First-principles data

| Crystal | Case | Functional | r_min(W-W) within the cluster [angstrom] | min. distance to a surface sulfur atom [angstrom] | q_B(cluster) [e] | Hirshfeld net spin population N↑ − N↓ of the cluster [μB] | Cluster–support adhesion energy, E_adh (gas-phase cluster fixed in the adsorbed geometry as reference, positive for binding) [eV] |
|---|---|---|---|---|---|---|---|
| adsorbed tungsten cluster of 4 atoms on single-layer WS2 | most stable horizontal arrangement | r2SCAN+rVV10 | 2.32 | 2.39 | 1.04 | 1.2 | 3.41 |